First-principles data

YSc4InN6 [Pmmm]; HSE06; computed band gap: 1.41 eV
TaVAu6 [Cmmm]; HSE06; computed band gap: 0.00 eV
HfNb₃CN₃ [Amm2, #38]; PBEsol+DMFT; computed band gap: 0.00 eV
Cd3HgTl4Cl4 [I-42m]; PBEsol; computed band gap: 0.00 eV
Y₂CrN [R3̄m, #166], -1.5% biaxial strain in the (0001) plane; PBEsol+SOC; computed band gap: 0.00 eV
InTa₃B₈ [P6/mmm, #191]; r2SCAN+SOC; computed band gap: 0.00 eV
Ni3In2Se2 [R-3m], at 16 GPa; HSE06; computed band gap: 0.00 eV
InGaPAs [P3m1, #156], +1.6% biaxial strain in the (10-10) plane; r2SCAN+D3(BJ); computed band gap: 0.19 eV
YScIn₂N₄ [C2/m, #12], +2.4% biaxial strain in the (001) plane; DD-PBE0; computed band gap: 2.36 eV
MgSn₂As₂ [Cmc2₁, #36]; HSE06; computed band gap: 0.00 eV
Ge₂C [I4̄m2, #119]; HSE06 (remark: doubtful); computed band gap: 0.39 eV
AlSiCN [P3m1, #156], at 8 GPa; evGW0@r2SCAN; computed band gap: 4.90 eV
SiZrCN [R3m]; HSE06; computed band gap: 0.00 eV
Al₄As₃Bi [P4̄3m, #215]; PBEsol+D3(BJ); computed band gap: 0.28 eV
Ba3Cr2S6 [I4/mmm]; HSE06 (remark: doubtful); computed band gap: 0.38 eV
Ti₃SnN₂ [P6₃/mmc, #194]; rev-vdW-DF2; computed band gap: 0.00 eV
NiAs-type CoS [P6₃/mmc, #194]; r2SCAN; computed band gap: 0.00 eV
MgNiPd₂ [P4/mmm, #123]; HSE06; computed band gap: 0.00 eV
Ru4NiPdAl4 [Amm2], -1.5% uniaxial strain along [001], other dimensions held; MS-PBEl; computed band gap: 0.00 eV
Pb₄ZnS₄Se [R3m, #160]; DD-RSH-CAM+SOC; computed band gap: 0.70 eV
Ga₅Al₃N₇P [P3m1, #156]; HISS+SOC (remark: doubtful: the k-points may have missed a band edge, or a crossing of bands); computed band gap: 0.17 eV
WSTe [P3̄m1, #164], +1.6% biaxial strain in the (0001) plane; B1WC; computed band gap: 0.92 eV
PtS [P4₂/mmc, #131], +1% uniaxial strain along [100]; GFN1-xTB (tight binding); computed band gap: 0.00 eV; vs experiment: unstrained PtS (P42/mmc): optical gap = 0.8 eV (298 K)
Sn6STe5 [P-3m1], at 4 GPa; r2SCAN; computed band gap: 0.00 eV
CaAuAs [P6̄m2, #187], +4.5% uniaxial strain along [1-100], other dimensions held; optB88-vdW; computed band gap: 0.00 eV
SnZn₄S₅ [Imm2, #44], on the lattice of SnZn4Se5; DD-RSH-CAM+SOC (remark: doubtful: the cells may differ in a second way, such as a distortion that only some of them made, so their differences needn't come from the stated change); computed band gap: 2.69 eV
Na₂Ga₂OSe₃ [C2, #5]; HISS; computed band gap: 3.28 eV
Hf₂Pb [I4/mcm, #140]; PBEsol; computed band gap: 0.00 eV
GaAl3PAs3 [P3m1]; HSE06; computed band gap: 2.08 eV
Pd3MgIn2 [P-3m1]; PBEsol; computed band gap: 0.00 eV
In₃AlP₃Sb [Cm, #8], on the lattice of Ga3AlP3Sb; DD-r2SCANH; computed band gap: 1.06 eV
Pt₄CuAl₃ [P4/mmm, #123], on the lattice of Ni4CuAl3; PBEsol; computed band gap: 0.00 eV